Calculated properties

optB88-vdW//rev-vdW-DF2 gives the reaction RuCp2* → Ru(cyclo[CCHCHCHCH])(Cp)* + H* on Ru(0001) precovered with 1.9 (Cp) per nm² (1.59 nm² cell) (remark: the same calculation in rev-vdW-DF2 missed its lab check on clean surfaces' barriers; any barrier to entering the layer is left out) a saddle-point energy with respect to the gaseous reactant of -0.64 eV. optB88-vdW//rev-vdW-DF2 gives MoO2Br2* dissociation to MoOBr2* + O* on C2H5/Mo(110) with 3.6 C2H5 species/nm² (1.12 nm² cell) (remark: the same calculation in rev-vdW-DF2 missed its lab check on clean surfaces' barriers; the layer rearranges into a higher form than its reference, and a lower one may exist) a saddle-point energy with respect to the gaseous reactant of -4.79 eV and a transition-state destabilisation relative to the clean surface, both energies referenced to the gas (positive = less stable) of 0.24 eV.